We ran transition-state theory on rev-vdW-DF2//r2SCAN+rVV10 on the reaction [C5H7O2]* + HfI4 → I* + [C5H7O2]HfI3 at a full inhibitor layer of acetylacetone (enol) (bound by Hacac + NH2* → C5H7O2* + NH3; 3.4 per nm²) on NH2/NH-terminated amorphous Si3N4 (4.3 NH2/nm², 4.3 NH/nm²) (10 Pa gas pressure, 1.16 nm² cell) (remark: not checked against measurements; a higher saddle may lie on the way; its edge-sharing tetrahedra may be unusually reactive; one patch of a glass that a learned potential made; the slab has a lower form; with estimated vibrations) and found that its Arrhenius activation energy of the reaction from the adsorbed state (250 °C) is 3.88 eV, its log10 of the rate constant of the reaction from the adsorbed state in s⁻¹ (250 °C) is -24.3, its log10 of the reverse rate constant in s⁻¹ (250 °C) is -16.4 and its log10 of the reaction probability per collision (250 °C) is -31.6.
We ran transition-state theory on optB88-vdW//r2SCAN+rVV10 on the reaction Ge2H6 → Ge2H5* + H* (with the H going to the surface's O, opening one of the surface's Si-O bonds) on a-SiO2 in the dried state (surface concentration of free OH: 1.4/nm²) with Si sites that are strained and exposed (10 Pa gas pressure, 1.45 nm² cell) (remark: r2SCAN+rVV10 missed its lab check on sticking probabilities; one patch of a glass that a learned potential made; the slab has a lower form) and found that its Arrhenius activation energy of the reaction from the adsorbed state (250 °C) is 1.33 eV, its log10 of the rate constant of the reaction from the adsorbed state in s⁻¹ (250 °C) is 0.0, its log10 of the reverse rate constant in s⁻¹ (250 °C) is -5.4 and its log10 of the reaction probability per collision (250 °C) is -10.5.
We ran transition-state theory on optB88-vdW//r2SCAN+rVV10 on the reaction MoO2Cl* + H2 → MoHO2* + HCl on amorphous WO3 with 4.1 OH per nm² (a model of tungsten's native oxide), carrying the product of O-H* + MoO2Cl2 → O-MoO2Cl* + HCl (10 Pa gas pressure, 1.46 nm² cell) (remark: not checked against measurements; a lower path may exist; one patch of a glass that a learned potential made; the precursor's own reaction is doubtful) and found that its Arrhenius activation energy of the reaction from the adsorbed state (250 °C) is 1.32 eV, its log10 of the rate constant of the reaction from the adsorbed state in s⁻¹ (250 °C) is -3.4, its log10 of the reverse rate constant in s⁻¹ (250 °C) is 9.1 and its log10 of the reaction probability per collision (250 °C) is -15.6.
We ran transition-state theory on optB88-vdW//r2SCAN+rVV10 on the reaction RuCpEt(CO)2 → C9H9O2Ru* + H* (by C-H scission; RuCpEt(CO)2 = dicarbonyl(cyclopentadienyl)(ethyl)ruthenium) on clean Mo(110) (10 Pa gas pressure, 1.12 nm² cell) (remark: r2SCAN+rVV10 missed its lab check on sticking probabilities; with estimated vibrations) and found that its Arrhenius activation energy of the reaction from the adsorbed state (250 °C) is 0.17 eV, its log10 of the rate constant of the reaction from the adsorbed state in s⁻¹ (250 °C) is 11.4, its log10 of the reverse rate constant in s⁻¹ (250 °C) is 5.5 and its log10 of the reaction probability per collision (250 °C) is 0.0.